r2SCAN ΔSCF on r2SCAN+rVV10 geometries predicts that a Si atom (in Cl5Si2; bonded to 3 Cl and Si) of reacted Si2Cl6 (split into Cl5Si2 (on O) and Cl (on Si)) on dried amorphous SiO₂ substrate with exposed, strained silicon sites and 1.4 × 10¹⁴ free OH groups per cm² (coverage 0.69 per nm²) (remark: its lab check passed, but had no case like this; one small patch, and a learned potential made the glass; the surface is metastable, as it has a lower form; other products may be lower) has a core-level Si 2p3/2 binding energy (from the vacuum level of the adsorbate-free surface, calibrated to one measured line) of 108.70 eV, a core-level Si 2p3/2 binding-energy shift (relative to the substrate's own line) of -0.11 eV, an initial-state part of the Si 2p3/2 shift (relative to the substrate's own line) of 0.60 eV and a final-state (screening) part of the Si 2p3/2 shift (relative to the substrate's own line) of -0.71 eV.